{"compound": "HgCd5Se2Te4", "space_group": "P3m1", "method": "r²SCAN", "volumetric mass density [g/cm3]": 5.981, "mean nearest-neighbour distance [angstrom]": 2.757, "a-axis lattice constant [angstrom]": 4.541, "c-axis length [angstrom]": 22.24, "⟨dNN⟩ (Hg site, 4-fold coordination) [angstrom]": 2.823}
{"compound": "TaGaSCl4", "space_group": "C2", "method": "r²SCAN+rVV10", "volumetric mass density [g/cm3]": 3.941, "mean nearest-neighbour distance [angstrom]": 2.369, "a-axis lattice constant [angstrom]": 11.04, "lattice constant b [angstrom]": 5.371, "c-axis length [angstrom]": 6.618, "lattice parameter β (conventional cell) [deg]": 114.2}
{"compound": "α-Sn", "system": "-1% strain applied along the [110] axis", "method": "r²SCAN", "volumetric mass density [g/cm3]": 5.594, "mean nearest-neighbour distance [angstrom]": 2.836, "min. Sn–1NN distance [angstrom]": 2.836, "distance from Sn to its farthest first-shell neighbor [angstrom]": 2.843, "average transverse strain [%]": 0.242, "observed": "unstrained Sn (gray tin, Fd-3m): density = 5.75 g/cm³"}
{"compound": "TlS3Cl", "space_group": "R3m", "method": "r²SCAN", "volumetric mass density [g/cm3]": 3.702, "mean nearest-neighbour distance [angstrom]": 2.381, "a-axis lattice constant [angstrom]": 7.422, "c-axis length [angstrom]": 9.479, "average first-shell bond length around the S site [angstrom]": 2.090}
{"compound": "BaAsPN4", "space_group": "Cc", "method": "r²SCAN", "volumetric mass density [g/cm3]": 4.934, "mean nearest-neighbour distance [angstrom]": 1.831, "a-axis lattice constant [angstrom]": 7.380, "lattice constant b [angstrom]": 12.64, "c-axis length [angstrom]": 5.499, "lattice parameter β (conventional cell) [deg]": 128.2}
{"compound": "Zn2AlNO2", "space_group": "Cmc2_1", "method": "r²SCAN", "volumetric mass density [g/cm3]": 5.003, "mean nearest-neighbour distance [angstrom]": 1.863, "a-axis lattice constant [angstrom]": 9.462, "lattice constant b [angstrom]": 5.531, "c-axis length [angstrom]": 5.169, "⟨dNN⟩ (Al site, 4-fold coordination) [angstrom]": 1.828}
{"compound": "VAl2", "space_group": "Cmmm", "method": "r²SCAN", "volumetric mass density [g/cm3]": 4.040, "mean nearest-neighbour distance [angstrom]": 2.627, "a-axis lattice constant [angstrom]": 3.836, "lattice constant b [angstrom]": 11.80, "c-axis length [angstrom]": 3.809, "⟨dNN⟩ (V site, 12-fold coordination) [angstrom]": 2.742}
{"compound": "ordered Al1.5In0.5S3", "space_group": "Cm", "method": "HSE06", "volumetric mass density [g/cm3]": 2.499, "mean nearest-neighbour distance [angstrom]": 2.254, "a-axis lattice constant [angstrom]": 12.60, "lattice constant b [angstrom]": 6.771, "c-axis length [angstrom]": 7.017, "lattice parameter β (conventional cell) [deg]": 120.5}